First-principles data

orthorhombic ILaO₂Pb in Cmcm / HSE / calculated smallest direct gap: 4.21 eV / density: 7.05 g/cm^3 / decomposition energy ΔE_d (compound minus competing phases): 17 meV per atom